Calculated properties

Cl on O's site in amorphous In-Ga-Zn oxide (In:Ga:Zn = 2:1:2) by r2SCAN (remark: a learned potential made the glass; not checked against measurements; some of its traps are shallow in r2SCAN, and may ionise in a larger cell) => standard deviation over sites of the Fermi level at which charge states +1 and -1 have equal formation energy 0.51 eV